First-principles data

Compound & Symmetry & Case & Method & Result \\
\hline
ZnInGaSnN4 & Aem2 & Cm order with 100% unlike pairs & HSE & theoretical E$_{gap}$ 1.29 eV \\
Ca3AsBrCl2 & P4/mmm & - & BEEF-vdW & hole effective mass m$_{h}$* harmonically averaged over directions 0.442 m0; Voigt–Reuss–Hill shear modulus 24.23 GPa; Young's modulus (Voigt–Reuss–Hill average) 59.10 GPa; single-crystal elastic constant C11 78.36 GPa; single-crystal elastic constant C12 11.51 GPa \\